Calculations on ScAs [Fm-3m, #225] with PET-OMat yield a (∂P/∂T)_V at 300 K (MLIP) of 2.94 MPa/K.